Simulation summary

## Ir3SrB2 (No. 191)
r2SCAN results
interband ε2 (3 eV): 13
interband ε2 (5 eV): 7.8

## vulcanite CuTe (No. 59)
r2SCAN+rVV10 results
interband ε2 (3 eV): 5.2
interband ε2 (5 eV): 9.5

## PtPrSi (No. 109)
r2SCAN results
interband ε2 (3 eV): 8.0
interband ε2 (5 eV): 9.1

## Y2NiCu4Ga3 (P-4m2)
r2SCAN results
interband ε2 (0.5 eV): 107
interband ε2 (0.75 eV): 55
interband ε2 (1 eV): 34
interband ε2 (1.25 eV): 22
interband ε2 (1.5 eV): 15
interband ε2 (2 eV): 11